Simulation summary

- Fe2RhPd9 (space group P4/mmm, tetragonal): r²SCAN+SOC orbital moments (spins along c, Fe) 0.059 μB, orbital moments (spins along c, Rh) 0.131 μB, orbital moments (spins along a, Fe) 0.067 μB, orbital moments (spins along a, Rh) 0.158 μB
- CsHg2MnI8 (space group P-1, triclinic): r²SCAN+U+rVV10 quadrupole coupling size (Hg) 209 MHz, highest NQR line (Hg) 115 MHz, field gradient's asymmetry (Mn) 0.41
- LaCr4C4 (space group I4/m, tetragonal): r²SCAN+SOC orbital moments (spins along [0.86 1 0], Cr) 0.001 μB
- CaAu2ZnAl2 (space group P-3m1, trigonal): r2SCAN field gradient Vzz (Au) 11.9 ×10²¹ V/m², field gradient's asymmetry (Au) 0.00
- Mg6FeGa2 (space group P-62m, hexagonal): r²SCAN+SOC orbital moments (spins along c, Fe) 0.075 μB, orbital moments (spins along a, Fe) 0.073 μB
- delafossite CuAlO2 (space group R-3m, rhombohedral), neutral V_Al, Al-rich: r2SCAN unrelaxed formation energy 11.14 eV
- Ag3Hf2F14 (space group P-1, triclinic): r2SCAN largest spin moment within a sphere 0.62 μB
- V15Mn (space group Cmmm, orthorhombic): r²SCAN+SOC magnetic anisotropy constant 0.017 MJ/m³, magnetic anisotropy energy 0.0044 meV per magnetic atom